Computed values

grain boundary diffusion of C in bcc Mo along the Σ5(310)[001] symmetric tilt boundary; RPBE (remark: the same calculation in r2SCAN missed its lab check); energy of substitutional C relative to the lowest-energy C configuration there 2.14 eV; relative stability of the C interstitial (energy above the lowest-energy C state there) 0.00 eV
C diffusion in bulk fcc Rh; r2SCAN meta-GGA (remark: this method missed its lab check); energy of substitutional C relative to the lowest-energy C configuration there 1.31 eV; relative stability of the C interstitial (energy above the lowest-energy C state there) 0.00 eV